{"formula": "potassium tantalum oxide (KTaO₃)", "sg": "R-3, No. 148", "case": "(10-11) facet, slab thickness = 13.6 Å", "xc": "DFT-PBEsol", "conduction band minimum below the vacuum level [eV]": 1.6}
{"formula": "KNaCdSnS4", "sg": "I-4", "case": "(100) surface, 13.9 Å film", "xc": "DFT-PBEsol", "conduction band minimum below the vacuum level [eV]": 4.1}
{"formula": "ordered Cs₀.₅K₀.₅CdP(11-20) surface", "sg": "P-3m1, No. 164", "case": "slab thickness = 6.6 Å", "xc": "HLE17", "conduction band minimum below the vacuum level [eV]": 3.3}
{"formula": "BeCd₂SeTe₂(010) surface", "sg": "Imm2, No. 44", "case": "slab thickness = 8.5 Å", "xc": "DFT-PBEsol", "conduction band minimum below the vacuum level [eV]": 3.8}